Simulation summary

## Ir on BO2-ended BaZrO3 at −1% strain, with Ca and Ge in its skin, Ru first
PBE results
equivalent dead-layer thickness: -0.0118 Å of SiO₂
separation work: 3.11 J/m²